DFT results

r²SCAN+rVV10 run on β-Si₃N₄(0001) with surface densities of 6.0 nm⁻² for NH₂ and 6.0 nm⁻² for NH, band of the rock of NH2 bonded to two Si (one mode per cell) at the reacting site after the step N-MoF5* + N2H4 → N-MoF4(NHNH2)* + HF (earlier: MoF6 binds at N-H and loses F as HF; one surface proton had also moved), 1.5 nm² supercell (remark: the product may have lower forms; less sure, as it couples to atoms that were held) finished: weight of the assigned motion in the band = 75 %
r²SCAN+rVV10 run on α-cristobalite SiO₂(101) surface with 4.9 single silanol groups per nm², band of the torsion of OH bonded to Si (mixed with the C-O stretch of O bonded to Al and C; Al-O stretch of O bonded to Al and C; the higher in wavenumber of 2 such; one mode per cell) at the reacting site after the step O-SiMe3* + AlMe2(OiPr) → O-AlMe(OiPr)* + SiMe4 (earlier: SiMe3(NMe2) binds at O-H and loses NMe2 as HNMe2), 1.6 nm² supercell (remark: the product may have lower forms) finished: weight of the assigned motion in the band = 29 %
r²SCAN+rVV10 run on surface-hydroxylated α-Al₂O₃(0001) with bridge-bonded OH at an areal density of 15.3 nm⁻², band of the bend of OH bonded to two Al and Ti (mixed with the bend of OH bonded to two Al; the 4th highest in wavenumber of 4 such; one mode per cell) at the reacting site after the step O-SiMe3* + TiCl4 → O-TiCl3* + SiMe3Cl (earlier: SiMe3(NMe2) binds at O-H and loses NMe2 as HNMe2), 1.4 nm² supercell (remark: the product may have lower forms) finished: weight of the assigned motion in the band = 60 %
r²SCAN+rVV10 run on otherwise H-covered Si(110), band of the twist of SiH2 bonded to Ge and Si (mixed with the rock of SiH3 bonded to Si; one mode per cell) at the reacting site after the step Si2H6(g) → Si2H5* + H* (at two bonded surface atoms (bare Si and bare Ge)), 1.3 nm² cell (remark: the product may have lower forms) finished: weight of the assigned motion in the band = 74 %